TaRuAs (space group F-43m, No. 216), Sn_{As} defect, growth conditions most conducive to defect formation by r2SCAN with HSE06 band edges -> charge-state 0 formation energy (EF at the VB maximum) 1.33 eV, charge-state -1 formation energy (EF at the VB maximum) 1.34 eV